First-principles data

Within r2SCAN, hydrogen at an interstitial site in Nb$_3$AlC$_2$ (niobium aluminum carbide) (space group No. 194) is found to have a binding energy of one added H atom of -0.25 eV, a volume that one added H atom takes up of 0.3 Å³ and a change of the cell's net moment with one H atom added of 0.00 μB.